DFT results

| compound | case | theory | remark | isotropic ¹⁷O hyperfine coupling [MHz] | principal ¹⁷O hyperfine value (smallest in size) [MHz] | principal ¹⁷O hyperfine value (middle in size) [MHz] | principal ¹⁷O hyperfine value (largest in size) [MHz] |
|---|---|---|---|---|---|---|---|
| amorphous InGaZnO4 (cooled at 270 K/ps) | O atom (neighbours Zn at 1.93 Å (which has 4 O), Zn at 2.02 Å (4 O), Zn at 2.02 Å (4 O), Zn at 2.18 Å (5 O); 2.42 Å from the defect) with the most spin in its sphere at interstitial H (charge 0; as H on metal; nearest metals Zn at 1.7 Å, Zn at 1.7 Å, Zn at 2.6 Å, Zn at 2.7 Å and Zn at 3.0 Å) | HSE06 on r2SCAN geometries | a learned potential made the glass; this form is never the stable one in HSE06 | -52.0 | -5.0 | -6.0 | -145 |
| amorphous Ga2O3 | O atom (neighbours Ga at 1.87 Å (which has 5 O), Ga at 1.89 Å (5 O), Ga at 1.93 Å (3 O); 2.9 Å from the defect) at an O vacancy (charge +1; the missing O was bonded to 3 Ga; nearest metals Ga at 1.6 Å, Ga at 2.8 Å, Ga at 2.9 Å, Ga at 3.2 Å and Ga at 3.3 Å) | HSE06 on r2SCAN geometries | not checked against measurements; a learned potential made the glass; this form is never the stable one in HSE06 | -40.7 | -29.4 | -29.6 | -63.0 |